DFT results

## MgBeSe$_{2}$(11$\bar{2}$0) surface in P3m1, thickness t = 5.8 Å
PBEsol+D3(BJ) results
ionization potential: 5.9 eV

## ScCoPdAl(110) surface in F$\bar{4}$3m, thickness t = 8.7 Å
mBEEF results
remark: doubtful
work function Φ: 4.0 eV

## Ta2Se in P4/nmm, sheet, 2 layers
r2SCAN+D3(BJ) results
average nearest-neighbor distance ⟨d$_{NN}$⟩: 2.721 Å
thickness t measured between outermost atomic centres: 17.12 Å
average spacing between neighboring layers: 9.902 Å

## La$_{2}$AgAl$_{7}$ in P$\bar{4}$m2, neutral antisite La on the Al sublattice (site 2 of 5), 40-atom supercell, referenced to the pure elements
BEEF-vdW results
formation energy: 2.2 eV

## Zr2Pd9Zn in P4/mmm, Sc substituting for Zr, 1 in 4
r²SCAN results
ΔE$_{sub}$: 0.0 eV

## Ba$_{2}$InO$_{3}$Cl(100) surface in P4/nmm, thickness t = 10.5 Å
vdW-DF results
remark: doubtful: it includes the strain energy of another functional's geometry
γ$_{surf}$: 0.8 J/m^2

## Ba3Mg2Zn in P4/mmm, (110) surface, 11.6 Å film
HSEsol results
remark: doubtful
N(E) within ~0.2 eV of E$_{F}$: 0.957 states/eV per atom

## InGa$_{4}$Sb$_{5}$ in I$\bar{4}$
HSE results
ΔE$_{f}$: -0.2 eV per atom

## Ni$_{2}$CuAl$_{3}$ in P2$_{1}$/m, neutral Cu monovacancy, 24-atom supercell, referenced to the pure elements
TM results
remark: doubtful: it includes the strain energy of another functional's geometry
formation energy: 0.6 eV

## Sc$_{5}$Co$_{4}$Cu(110) surface in P4/mmm, thickness t = 6.5 Å
HISS results
N(E) within ~0.2 eV of E$_{F}$: 0.574 states/eV per atom

## YScIn$_{2}$N$_{4}$ in Cmmm, neutral antisite Sc on the Y sublattice, 32-atom simulation cell
HISS results
calculated largest energy gap near the Fermi level: 1.556 eV
calculated energy gap between occupied and unoccupied states: 1.556 eV

## LiF$_{2}$H in R$\bar{3}$m, O atom occupying a F lattice site, on 1 of 16 sublattice sites
r²SCAN results
lattice parameter a: 2.933 Å
cell parameter along the c axis: 13.24 Å
mean shortest interatomic distance from the doping site: 1.041 Å
ΔV/V (per-atom volumes): 0.510 %

## RbNaCd$_{2}$Bi$_{2}$ in P4mm
LDA results
calculated electronic band gap: 0.0 eV

## AgCu$_{2}$Al$_{2}$ in P4/mbm, neutral antisite Al on the Ag sublattice, 40-atom supercell, referenced to the pure elements
BLYP results
remark: doubtful: it includes the strain energy of another functional's geometry
formation energy: 0.3 eV

## V$_{3}$CrRu$_{4}$ in Im$\bar{3}$m
LDA results
remark: doubtful: it includes the strain energy of another functional's geometry
E$_{mix}$ (ref. VRu and CrRu, both Pm$\bar{3}$m): -12.54 meV atom⁻¹

## CsNa$_{2}$Bi in P$\bar{3}$m1, Se atom occupying a Bi lattice site, on 1 of 8 sublattice sites
optB86b-vdW results
remark: doubtful: it includes the strain energy of another functional's geometry
ΔE$_{sub}$: -0.8 eV

## Sc$_{3}$Mo$_{4}$(001) surface in I4/mmm, thickness t = 12.6 Å
GGA-PBEsol results
N(E) within ~0.2 eV of E$_{F}$: 0.895 states/eV per atom

## Si2N2O in Cmc21, V substituting for Si, 1 in 16
GGA-PBEsol results
net μ$_{spin}$ per cell: 1 μ_B
maximum atom-resolved spin moment: 0.741 μ_B

## Ca5Ag in P4/mmm, (101) surface, 11.0 Å film
r²SCAN results
average nearest-neighbor distance ⟨d$_{NN}$⟩: 3.342 Å
vertical distance between the film's topmost and bottommost nuclei: 10.02 Å
shortest interatomic distance: 2.971 Å

## Pb$_{2}$SeS in P4/mmm, +0.75% biaxial strain in the (001) plane
GGA-PBEsol results
lattice parameter a: 4.281 Å
cell parameter along the c axis: 5.994 Å

## RbAgZnSe$_{2}$ in C2/m, Cd atom occupying an Ag lattice site, on 1 of 6 sublattice sites
HSE results
calculated largest energy gap near the Fermi level: 1.814 eV
calculated energy gap between occupied and unoccupied states: 0.000 eV

## MgZn$_{2}$O$_{3}$(100) surface in Pmn2$_{1}$, thickness t = 9.7 Å
HSE results
average nearest-neighbor distance ⟨d$_{NN}$⟩: 1.925 Å
vertical distance between the film's topmost and bottommost nuclei: 8.058 Å
shortest interatomic distance: 1.849 Å

## IrCuAl$_{2}$ in Cmme, neutral Al monovacancy (14-fold site), 32-atom simulation cell
r²SCAN results
mean outward relaxation of the nearest neighbours around the defect: -0.028 Å
maximum displacement of a host atom from its unrelaxed position: 0.086 Å

## Mg$_{6}$Ag$_{2}$Ga in P$\bar{3}$m1
GGA-PBEsol results
remark: doubtful
N(E) within ~0.4 eV of E$_{F}$: 0.288 states/eV per atom